DFT results

Formula & Space group & System & Functional & Phonon-limited resistivity at 300 K [μΩ cm] & lab value \\
\hline
hcp Sc & P63/mmc & at 3 GPa & DFT (r2SCAN) & 55 & Sc (α, P63/mmc) at ambient pressure: resistivity 56.5 μΩ cm (293 K) \\